Calculated properties

Compound, Space group, Case, experiment, Functional, Remark, Result
HgGeSb2, R3m, -0.8% axial strain in the [0001] direction, -, MACE-MPA-0 (machine-learned potential), -, atomic volume 33.3 Å³ per atom
wurtzite SiGe, P63mc, -, -, PET-OMat-S (machine-learned potential), -, G_Hill 51.93 GPa; Young's modulus E in the Hill approximation 125.4 GPa; energy per atom referenced to the P3m1 structure 6.34 meV per atom
Cu6GeGa, Pmm2, -, -, DFT (PBEsol), -, density of states within about 0.2 eV of the Fermi energy 0.279 states/eV per atom
Al4P3N, P-43m, -, -, GFN1-xTB (tight binding), without LO-TO splitting, highest phonon wavenumber at q = 0 (without LO–TO splitting) 383 cm-1
Ga4SeS3, -, "isolated sheet, uniaxial strain of +1.6% in the sheet plane, transverse to the shortest primitive vector, no Poisson relaxation", -, DFT (PBEsol), doubtful, harmonic mean of the directional hole effective masses 2.527 mₑ
3C-silicon carbide, F-43m, (111) plane strained biaxially by +2%, "unstrained SiC (3C, F-43m): band gap = 2.39 eV (298 K)", HSE06@PBE, -, computed Eg 2.14 eV
lanthanum tritelluride, -, "isolated sheet, in-plane εxx = εyy = -1%", -, DFT (PBE), -, mean nearest-neighbour distance 3.173 angstrom; thickness t measured between outermost atomic centres 9.656 angstrom; minimum distance from La to its nearest neighbors 3.247 angstrom; longest La bond length in the first coordination shell 3.434 angstrom
ScYAl2O6, P-3m1, -, -, GW (G₀W₀@PBEsol), -, computed direct band gap 6.189 eV
InGaSe2, I222, (001) plane strained biaxially by +1.5%, -, r2SCAN meta-GGA, -, unit-cell edge length a 6.657 angstrom; lattice constant b 8.060 angstrom; c-axis lattice parameter 7.932 angstrom; calculated density 5.345 g/cm3; mean nearest-neighbour distance 2.687 angstrom; minimum distance from Ga to its nearest neighbors 2.444 angstrom
Mg4Te3Se, P-43m, -, -, DFT-LDA, -, calculated density 3.793 g/cm3; mean nearest-neighbour distance 2.648 angstrom; unit-cell edge length a 6.255 angstrom; mean bond length between the Mg site and its 4 nearest neighbours 2.710 angstrom
Nb2Si6C5Ge3, P3m1, -, -, rev-vdW-DF2, -, formation energy from the elements 0.11 eV per atom
SnSi3O8, P3m1, -, -, rigid-ion Morse (force field), -, atomic volume 19.6 Å³ per atom